First-principles data

According to r2SCAN, a neutral selenium vacancy (site 2 of 3) in a sheet of ordered In<sub>0.5</sub>Ga<sub>0.5</sub>Se<sub>0.75</sub>Te<sub>0.25</sub> (periodic cell with 32 atoms) has a geometric thickness (center to center of the outermost atoms) of 5.405 Å, an average outward breathing displacement of the defect's nearest neighbours of -0.301 Å and a maximum host-atom displacement of 0.448 Å.
According to HISS, Ti<sub>3</sub>Nb<sub>2</sub>Al<sub>2</sub>C<sub>3</sub> (R-3m, no. 166) has a density of states N(E) averaged over approximately E<sub>F</sub> ± 0.4 eV of 0.254 states/eV per atom.
At the PBEsol level, Hf<sub>3</sub>Zr<sub>3</sub>NiSb<sub>2</sub> (P31m, no. 157) shows a density of states N(E) averaged over approximately E<sub>F</sub> ± 0.4 eV of 0.722 states/eV per atom.
According to r2SCAN+SOC, MgSc<sub>4</sub>AgZn<sub>2</sub>(11-20) (R-3m, no. 166) (9.6 Å slab) has a workfunction of 3.87 eV.